DFT results

Compound & Symmetry & System & Theory & Remark & Result & measured \\
\hline
Al2Ge2O7 & C2/m & - & EV93 & doubtful & hole mass (harmonic mean over directions) 1.859 m_e & - \\
AcCsTeSe & R3m, #160 & +1% strain along [112̄0], no Poisson relaxation & hybrid DFT (HSE06) & - & calculated smallest direct gap 3.092 eV & - \\
V₄Nb₂ZrHfGe₄ & I4mm, #107 & - & PET-OMat-S (machine-learned potential) & - & energy of formation -0.6 eV per atom & - \\
RhRbTe₂ & P3̄m1, #164 & - & DFT (PBEsol) & - & mean electron mass 0.25 electron masses & - \\
hcp Ru & P63/mmc & - & DFT (PBEsol) & - & bulk modulus 350 GPa & bulk modulus = 320.8 GPa (hcp) \\
Zn₄SeSPo₂ & I4̄, #82 & - & HSEsol & - & volume 25 Å³ per atom & - \\
Al₈LaMg₃ & P3m1, #156 & - & DFT (r2SCAN) & - & volume 20 Å³ per atom & - \\
BiMgRb & P4/nmm, #129 & -2.25% (110) biaxial strain & hybrid DFT (HSE06) & - & volume 35 Å³ per atom & - \\
InAlP2 & P-4m2 & at 2 GPa & DFT (PBEsol) & without LO-TO splitting & top optical phonon 433 cm⁻¹ & - \\
TlCu3S2 & P-3m1 & - & PET-OMAD-S (machine-learned potential) & - & shear modulus (Hill average) 9.72 GPa; Young's modulus (Hill average) 25.03 GPa; elastic constant C11 53.16 GPa; elastic constant C12 21.25 GPa; elastic constant C13 20.40 GPa; elastic constant C33 14.82 GPa & - \\
YSc₂ & I4/mmm, #139 & - & DFT (r2SCAN) & - & density 3.580 g/cm³; mean distance to the nearest neighbour 3.304 Å; lattice constant a 3.441 Å; lattice constant c 14.01 Å; mean distance from the Sc site to its 12 nearest neighbours 3.373 Å & - \\
LiClF2 & R-3m & - & DD-RSH-CAM & - & calculated band gap 6.3 eV & - \\
Sc₂N & I4₁/amd, #141 & - & hybrid DFT (HSE06) & - & density of states within about 0.2 eV of the Fermi level 0.739 states/eV per atom & - \\
Cu₃Pd & I4/mmm, #139 & - & RPA@r2SCAN & - & energy of formation -0.1 eV per atom & - \\
Na₂KH₃ & Immm, #71 & - & MACE-MPA-0 (machine-learned potential) & - & volume 17 Å³ per atom & - \\
L11 NiCu & - & - & LDA (VWN) & doubtful & density of states within about 0.4 eV of the Fermi level 1.158 states/eV per atom; largest spin moment on one atom 0.000 μB & - \\
CuNa₄KO₂Se & P4/mmm, #123 & -3% [001] uniaxial strain & hybrid DFT (HSE06) & - & calculated smallest direct gap 3.058 eV & - \\
Zn₂HgMg₂Te₅ & R3m, #160 & +2.25% shear, axes [0001] and [112̄0] & MVS & - & calculated smallest direct gap 2.178 eV & - \\
Li₄HF₃ & Pm3̄m, #221 & - & PBEsol+D3(BJ) & - & calculated smallest direct gap 6.888 eV & - \\
AlIn₂Sc & I4̄m2, #119 & - & SevenNet-0 (machine-learned potential) & without LO-TO splitting & top optical phonon 182 cm⁻¹ & - \\
HfTi₂Sb & P4/mmm, #123 & at the lattice parameters of Ti₂NbSb & DFT (LDA) & - & density of states within about 0.2 eV of the Fermi level 1.019 states/eV per atom; mean Fermi velocity 2.501 10⁵ m/s & - \\
Li₃Cs₂H₅ & C2/m, #12 & - & optB88-vdW & - & hole mass (harmonic mean over directions) 1.038 m_e & - \\
PbFeAg₂S₄ & Fmm2, #42 & - & hybrid DFT (HSE06) & - & calculated band gap 0.0 eV & - \\
Al₂HfSi & I4/mmm, #139 & - & SevenNet-l3i5 (machine-learned potential) & - & volume 17 Å³ per atom & - \\
Sc2P & P4/nmm & - & vdW-DF-cx & - & density of states within about 0.2 eV of the Fermi level 0.738 states/eV per atom & - \\
Pt₂ZrS₂Se₄ & C2/m, #12 & - & hybrid DFT (HSE06) & - & calculated smallest direct gap 1.285 eV; hole mass (harmonic mean over directions) 0.528 m_e & - \\
yttrium niobate & P2/c, #13 & - & hybrid DFT (HSE06) & - & highest zone-centre vibration of the computed cell 825.1 cm⁻¹ & - \\
Al₂AgLiSe₃Te & P1, #1 & - & DFT (PBEsol) & - & bulk modulus 45 GPa & - \\
Sn₂Pb₂Se₃Te & Pmmm, #47 & - & DFT (r2SCAN) & - & lattice constant a 4.364 Å; lattice constant b 6.232 Å; lattice constant c 8.721 Å; density 7.116 g/cm³; mean distance to the nearest neighbour 3.059 Å; mean distance from Se to its 6 nearest neighbours 3.079 Å & - \\
ZnHg4Se5 & I-4 & - & DFT (r2SCAN) & - & energy of formation -0.4 eV per atom & - \\
Ga₂ScYO₄Se₂ & I4mm, #107 & - & AM05 & - & hole mass (harmonic mean over directions) 0.696 m_e & - \\
VB₃ & R3̄m, #166 & - & vdW-DF3-opt2 & - & density of states within about 0.2 eV of the Fermi level 0.305 states/eV per atom & - \\